Calculated properties

## cubic Cs₂AgLaCl₆ (Fm3̄m)
PET-MAD-S 1.6 (machine-learned potential) results
E_f: -2.19 eV atom⁻¹

## Ti4Fe2O (C2/m)
PBE results
remark: doubtful
E_f: -0.74 eV atom⁻¹

## Sn3N4 (I-43d)
PET-MAD-S 1.6+D3(BJ) (machine-learned potential) results
E_f: 0.15 eV atom⁻¹

## AuAg2In (P3m1)
r2SCAN+D3(BJ) results
remark: doubtful: it includes the strain energy of another functional's geometry
E_f: 0.01 eV atom⁻¹

## tetragonal Co₄BC (I422), spins ferromagnetic
LDA results
remark: doubtful
E_f: -0.01 eV atom⁻¹

## trigonal HgTiCO (P3m1)
MACE-MPA-0 (machine-learned potential) results
E_f: -0.51 eV atom⁻¹

## MgBeSe2 (P63mc)
PBEsol results
remark: doubtful: it includes the strain energy of another functional's geometry
E_f: -0.91 eV atom⁻¹

## Sc2GaAlO6 (Cm)
MACE-MPA-0 (machine-learned potential) results
E_f: -3.03 eV atom⁻¹

## monoclinic ordered Hf₀.₂₅Ti₀.₇₅Si (Pm)
PBEsol results
E_f: -0.84 eV atom⁻¹

## orthorhombic MgCo₂O₃ (Immm)
PBE+U results
E_f: -1.66 eV atom⁻¹

## trigonal BaMg₂Sb₂ (P3̄m1)
r2SCAN results
remark: doubtful: it includes the strain energy of another functional's geometry
E_f: -0.95 eV atom⁻¹

## orthorhombic AsTaO₂Se₂ (Cmmm)
PBEsol results
E_f: -1.03 eV atom⁻¹

## orthorhombic PtNiSi₂ (Pmn2₁)
PET-OMat-S (machine-learned potential) results
E_f: -0.55 eV atom⁻¹

## cubic ordered BaSe₀.₇₅S₀.₂₅ (Pm3̄m)
PBE results
E_f: -2.08 eV atom⁻¹

## RuCu2Al6 (Cmmm)
PET-MAD-S 1.6 (machine-learned potential) results
E_f: -0.25 eV atom⁻¹

## orthorhombic Cd₂SnS₂Se (Imm2)
LDA results
E_f: -0.51 eV atom⁻¹